Simulation summary

## GaAlB2P4 [Pmm2]
GGA-PBEsol results
density: 3.168 g/cm³
mean distance to the nearest neighbour: 2.146 Å
lattice constant a: 3.300 Å
lattice constant b: 4.661 Å
lattice constant c: 8.255 Å
mean distance from the P site to its first shell of neighbours: 2.262 Å

## Ca2CuO2Br2, sheet, +0.8% biaxial strain in its plane
PET-OMAD-S (machine-learned potential) results
lowest optical phonon at the zone centre (negative if imaginary): 54.17 cm⁻¹

## rhombohedral ScInGa2O6 [R3], (0001)-plane biaxial strain: +1.5%, cell clamped out of plane
GGA-PBE results
mean distance to the nearest neighbour: 2.024 Å
shortest distance from Sc to its first shell of neighbours: 2.089 Å
longest distance from Sc to its first shell of neighbours: 2.240 Å

## monoclinic YScIn4N6 [Cm]
PET-OMAD-S (machine-learned potential) results
lowest optical phonon at the zone centre (negative if imaginary): 90.40 cm⁻¹